BeMoSe2S (P3m1, No. 156)
functional: HSE06+D3
magnetization M: 0.00 Bohr magnetons per atom

K2HgO2 (I4/mmm, No. 139)
functional: HSE06
formation energy per atom: -1.05 eV atom⁻¹

YZn3N3 (P6_3/mmc, No. 194)
functional: r2SCAN
r2SCAN electronic dielectric constant: 7.42

ThRh3B2 (P6/mmm, No. 191)
functional: r2SCAN
volumetric mass density: 11.42 g/cc
cohesive energy: 6.53 eV atom⁻¹
electronic density of states at the Fermi level N(E_F): 0.32 per eV per atom